Within r2SCAN+rVV10 on rescaled rev-vdW-DF2 geometries, one F atom filling a monovacancy 5.4 Å beneath the Cu(100) surface (remark: the same calculation in rev-vdW-DF2 missed its lab check on pure metals) is found to have an E$_{f}$(F_Cu) vs. HF(g) − 0.5 H$_{2}$(g) and solid Cu of 1.88 eV.

Within r²SCAN, a substitutional fluorine impurity (F_O) in an amorphous oxide of Ga and Zn in the atomic ratio 1:1 (on a threefold O site with Ga (1.83, 1.84 Å) and Zn (1.98 Å) neighbors in the defect-free host, Fermi energy at the conduction band edge, with respect to ½F$_{2}$ and ½O$_{2}$) (remark: a learned potential made the glass; not checked against measurements; one site in one model) is found to have a defect formation energy, q = +1 of 0.25 eV and a defect formation energy, q = -1 of 0.97 eV.

A Ru atom (bonded to 7 C, and to 3 Mo of the surface) of intact adsorbed (benzene)(1,3-cyclohexadiene)ruthenium on bare (110)-oriented molybdenum surface (at a coverage of 0.89/nm²) was studied in r2SCAN on r2SCAN+rVV10 geometries (remark: partly dissociated, with a bond stretched by over 18%), where its Ru Bader charge (ground state) equals 0.29 e, its Q$_{Bader}$ of Ru (final state, incl. core-hole charge) equals -0.01 e and its extra electrons in the adsorbate's Bader volumes with the core hole relative to the ground state (overestimate of charge transfer) equals 0.94.

Within PBE0-D3(BJ)//ωB97X-D3(BJ), the gas-phase dissociative electron attachment e⁻ + Zr(NMe2)2(OH) → Zr(NMe2)(OH) + NMe2⁻ (remark: not checked against measurements; a ground state's spin is unsure) is found to have a thermochemical threshold E$_{th}$(0 K) of 3.51 eV.

Within LDA, wurtzite Al$_{0.75}$Sc$_{0.25}$N with 8.33% Ga on the cation sublattice ((0001) thin film, in-plane biaxial strain +3%, one Al$_{32}$Sc$_{12}$Ga$_{4}$N$_{48}$ quasirandom supercell, homogeneous ferroelectric switching along the path through the planar h-BN-like configuration) (remark: the same calculation in r2SCAN+rVV10 missed its lab check; real films switch at far lower fields) is found to have an ideal coercive field from the steepest point of the switching energy profile, forward of 11.7 MV/cm and an ideal coercive field from the steepest point of the switching energy profile, backward of 11.2 MV/cm.

the reaction HCl* → Cl* + H* on Si-terminated ZrSi2(021) (axes c < a < b) was studied in RPBE//rev-vdW-DF2 (remark: the saddle is mainly another motion than the bond's breaking; the reactant is unbound in this method, so this means little; the top lies below the separated reactants or products), where its activation energy (E$_{a}$) relative to the adsorbed reactant state equals -0.03 eV.

(Lu, Ta)-codoped t-Hf$_{0.5}$Zr$_{0.5}$O$_{2}$ (P42/nmc) with dopants on 6.25% and 6.25% of cation sites, respectively (0 GPa, Hf$_{14}$Zr$_{14}$Lu$_{2}$Ta$_{2}$O$_{64}$ quasirandom supercell, single configuration) was studied in PBEsol (remark: the same calculation in r2SCAN+rVV10 missed its lab check), where its E − E_Pca2_1 equals 43.5 meV per formula unit.

shandite-type Rh$_{3}$In$_{2}$S$_{2}$ (after r2SCAN structural relaxation) was studied in PBEsol + Boltzmann transport with a constant mean free path (remark: the same calculation in r2SCAN missed its lab check), where its Hall carrier density at 295 K from the absolute value of the average Hall coefficient equals 1.26 ×10²² cm⁻³ and its Hall mobility per nanometre of carrier mean free path (T = 295 K) equals 2.48 cm²/Vs.

brookite TiO2 with 1 Al for Ti and 1 P for Ti in 8 formula units (minimum-energy configuration among those examined, at zero applied stress) was studied in LDA (remark: the same calculation in r2SCAN+rVV10 missed its lab check; the brookite cell is partly reconstructed; these methods wrongly put other TiO2 phases below rutile; the brookite cell's phonons weren't tested), where its ΔE vs. rutile equals -65.0 meV per formula unit.

Within r²SCAN, Ce-doped polar orthorhombic ZrO$_{2}$ (Pca2₁) with Ce on 6.25% of cation sites ((001) film biaxially strained by -1%, one Zr$_{30}$Ce$_{2}$O$_{64}$ SQS, P reversal in 32 f.u., lowest path found, path unconstrained) (remark: not checked against measurements) is found to have a ferroelectric switching barrier of 31.5 meV per formula unit.

Within r2SCAN+rVV10, the reaction [C2H3O2]* + Mo(NMe2)4 → NMe2* + [C2H3O2]Mo(NMe2)3* (Mo(NMe2)4 = tetrakis(dimethylamido)molybdenum) at a full inhibitor layer of acetic acid (bound by AcOH → C2H3O2* + ½ H2; 7.4 per nm²) on W (110), bare (slab cell with a surface area of 1.48 nm²) (remark: not checked against measurements; from a constrained structure, not a true saddle) is found to have a ΔE‡ relative to the separated reactants of 7.86 eV and an E$_{a}$ from the adsorbed state of 8.41 eV.

the reaction Ru(acac)3(g) + 3/2 SiH4(g) → Ru(s) + 3/2 SiH3OC(CH3)(CHC(CH3)(O))(g) + 3 C2H4(g) + 3/2 CO2(g) (acac: acetylacetonate) was studied in r2SCAN+rVV10//rev-vdW-DF2 (remark: this method missed its lab check, putting depositions too far uphill), where its ΔE$_{elec}$ of reaction equals 1.16 eV, its reaction free energy ΔG(T = 200 °C, p$_{i}$ = 1 bar for each gas) equals -1.73 eV, its reaction free energy ΔG(T = 300 °C, p$_{i}$ = 1 bar for each gas) equals -2.30 eV and its reaction free energy ΔG(T = 400 °C, p$_{i}$ = 1 bar for each gas) equals -2.87 eV.